Simulation summary

## Ca2LaAgF8 [I4/mmm], neutral Ag-on-Ca antisite, 24-atom cell
DFT-r2SCAN results
mean outward shift of the defect site's first shell of neighbours: 0.115 Å
largest shift of a host atom: 0.203 Å